compound	case	theory	remark	mean Si–P distance over 4 neighbors of the defect Si atom in a 64-site cell with one k-point [Å]	net integrated spin magnetization [μB]
zinc-blende InP	Si-for-In substitution, +1 charge state, T<sub>d</sub> symmetry	r²SCAN	further local modes may be missing	2.314	0